First-principles data

With r2SCAN meta-GGA, we obtain for MnSn3 in P-1 (remark: the magnetic order is undecided) a largest atomic moment of 3.76 μB, a magnetisation of 0.00 T, a size of the spin polarisation at Fermi level of 0.00 % and a lead of parallel spins over the best other order of -2 meV per magnetic atom. With r2SCAN meta-GGA, we obtain for PtTe in P4<sub>2</sub>/mmc a magnetic moment of 0.00 μB/atom. With r2SCAN meta-GGA, we obtain for LiNdSb<sub>2</sub> in P4/nmm a bulk modulus of 53 GPa. With HSE06 hybrid DFT, we obtain for Si3P4 in I-42m (temperature: 300) a lattice thermal conductivity along c at 300 K by the Boltzmann equation in HSE06 of 38.20 W/(m K). With r2SCAN meta-GGA, we obtain for MnGa<sub>4</sub> in Im-3m a shear modulus of 68 GPa and a Young's modulus of 162 GPa. Calculations on TiTa<sub>2</sub>Nb<sub>2</sub> in R-3m with r2SCAN meta-GGA yield a shear modulus of 47 GPa and a Young's modulus of 129 GPa. With strained cells' stresses (r²SCAN+rVV10), we obtain for BiSb<sub>3</sub>Te<sub>6</sub> in R3m a longitudinal modulus, as AMSET was given it of 57 GPa. Calculations on the BaHgO<sub>2</sub> (01-12) surface in R-3m with r²SCAN+rVV10 yield an ionization potential of 4.56 eV. With r2SCAN meta-GGA, we obtain for the Y<sub>3</sub>HfAs<sub>4</sub> (010) surface in Cmmm a surface energy of 0.75 J/m2. With r²SCAN, for the best-conducting or the mean polarisation, we obtain for CaScBi in I4/mmm (remark: above a zero of ε1 at 0.72 eV that is too damped to count) an energy of the lowest plasmon for the best-conducting or the mean polarisation of 12.61 eV. Calculations on KSnAs in P6<sub>3</sub>mc with r²SCAN+rVV10 yield a lattice thermal conductivity in its best direction at 300 K by the Boltzmann equation in r2SCAN of 4.03 W/(m K). Calculations on In2TeS4 in I4/m with r²SCAN+rVV10 yield a lattice thermal conductivity along a at 300 K by the Boltzmann equation in r2SCAN of 3.97 W/(m K), a lattice thermal conductivity along b at 300 K by the Boltzmann equation in r2SCAN of 3.97 W/(m K), a lattice thermal conductivity along c at 300 K by the Boltzmann equation in r2SCAN of 4.54 W/(m K), a free path beyond which half of the heat is carried at 300 K by the Boltzmann equation in r2SCAN of 49.6 nm, a mean lattice thermal conductivity with one isotope of each element at 300 K by the Boltzmann equation in r2SCAN of 4.18 W/(m K) and a share of the heat-carrying phonons' scattering that is by four-phonon collisions at 300 K by the Boltzmann equation in r2SCAN of 10.0 %. Calculations on ZnHfN<sub>2</sub> in P3m1 with Boltzmann equation in r²SCAN yield a share of the lattice thermal conductivity that is tunnelling between modes at 300 K by the Boltzmann equation in r2SCAN of 2.47 %, a ratio of the best direction's lattice thermal conductivity to the worst's at 300 K by the Boltzmann equation in r2SCAN of 1.35, a lattice thermal conductivity in its worst direction at 300 K by the Boltzmann equation in r2SCAN of 7.05 W/(m K), a mean width of the phonons, as a share of their frequency, at 300 K by the Boltzmann equation in r2SCAN of 3.32 %, a mean lattice thermal conductivity at 300 K by the Boltzmann equation in r2SCAN of 8.67 W/(m K) and a mean lattice thermal conductivity in r2SCAN at 300 K in grains of 20 nm of 3.67 W/(m K). With r2SCAN meta-GGA, we obtain for the MgCd<sub>2</sub>O<sub>3</sub> (100) surface in Cmc2<sub>1</sub> an ionization potential of 6.01 eV. Calculations on AgCuZnSiSe<sub>4</sub> in I-4 with HSE06 hybrid DFT yield a calculated least direct gap of 1.43 eV. Calculations on V2O3 in C2/c with r²SCAN+U yield a bulk modulus of 216 GPa. Measurements on V2O3 (α-Al2O3 type (trigonal), R-3c) find a bulk modulus of 167.82 GPa (single crystal, 298 K, isothermal, Hill average, ultrasonic pulse).